Formula, System, Functional, Remark, Result
non-crystalline HfSiO₄, "reaction Si-O + H2O → Si-OH + H-O of one molecule with one Si-O bond, attack at Si with 4 O nearest neighbors, breaking a typical 1.61 Å bond to O, which has 1 Si and 2 Hf neighbors and bond angles of 96° and 159° with that bond", r2SCAN+rVV10, "a learned potential made the glass; other bonds change too; rough, as the saddle's unstable mode wasn't resolved; the attacked bond doesn't fully break", zero-point correction to the transition-state energy (relative to the free gas and the empty glass) 0.11 eV
non-crystalline TiO₂, "reaction Ti-O + H2 → Ti-H + H-O of one molecule with one Ti-O bond, one bond chosen for a low-lying TS, d(Ti–O) = 1.87 Å, ∠Ti–O–Ti = 101° and 124° from this bond, 5 O on the attacked Ti, 3 Ti on the leaving O", r2SCAN+rVV10, a learned potential made the glass; other bonds change too; reducing the cations instead may be far more favourable; the attacked bond doesn't fully break, zero-point correction to the transition-state energy (relative to the free gas and the empty glass) 0.11 eV; zero-point correction to the reaction energy (from the free gas and the empty glass) 0.23 eV
α-cristobalite SiO₂(101) surface with 4.9 single silanols/nm², "etch step (*O)2ZrF2 + HF(g) + H2O(g) → (*O)ZrF3···*OH + H2O(g) (HF adding across the Zr-O back bond, with H2O as the proton's relay; once the site has reacted with 1 HF; Zr in place of the reacting Si atom; the site also has a dative bond to *OH), simulation box with 1.63 nm² in-plane area", r2SCAN+rVV10, -, zero-point correction to the transition-state energy (relative to the separated reactants) 0.16 eV; zero-point correction to the reaction energy (from the separated reactants to the separated products) 0.10 eV
"hydroxylated monoclinic HfO2(-111), with 2.3 terminal OH and 2.3 bridging OH per nm²", "reaction O-H* + ZrCl4 → O-ZrCl3* + HCl (first ligand exchange), 1.31 nm² cell", r2SCAN+rVV10, -, zero-point correction to the transition-state energy (relative to the separated reactants) -0.09 eV; zero-point correction to the reaction energy (from the separated reactants to the separated products) -0.11 eV
non-crystalline SiOₓ of composition x = 1.5 (Si₄₄O₆₆ cell), "reaction Si-Si + NH3 → Si-NH2 + H-Si of one molecule with one Si-Si bond, single site chosen for a low-energy TS: bond length 2.42 Å, Si under attack bound to 2 O and 2 Si, departing Si bound to 2 O and 2 Si with angles of 101°, 105° and 125° to that bond", r2SCAN+rVV10, the glass is a bond-switching model; the search may have missed a lower form, zero-point correction to the transition-state energy (relative to the free gas and the empty glass) 0.05 eV
otherwise H-covered 4H-SiC(0001) with bilayer steps, "reaction SiH2(g) + CH3* → CH2(SiH3)* (insertion in a surface bond) at a surface C atom at a step's edge, a neighbouring C bears H, 2.62 nm² cell", r2SCAN+rVV10, a structure isn't fully relaxed, zero-point correction to the transition-state energy (relative to the separated reactants) 0.01 eV; zero-point correction to the adsorption energy before reaction 0.10 eV; zero-point correction to the reaction energy (from the separated reactants to the product) 0.09 eV
"Cu native-oxide surrogate, Cu₂O(100) with 5.6 bridging OH per square nanometer", "reaction C4H10O3P* + H2O → BuPO3H2 + OH* at a full inhibitor layer of butylphosphonic acid (bound by BuPO3H2 + OH* → PC4H10O3* + H2O; 5.6 per nm²), 1.43 nm² of surface per supercell", r2SCAN+rVV10, -, zero-point correction to the transition-state energy (relative to the separated reactants) 0.05 eV
"a-SiCN:H (39 at.% H, Si₃₆N₂₂C₂₈H₅₄)", "reaction Si-H + CH3OH → Si-OCH3 + H2 of one molecule with one Si-H bond, single site chosen for low TS energy, bond length: 1.49 Å, attacked Si coordination: 1 H + 2 N + 1 C, leaving H coordination: 1 Si", r2SCAN+rVV10, the glass is a bond-switching model; other bonds change too, zero-point correction to the transition-state energy (relative to the free gas and the empty glass) -0.09 eV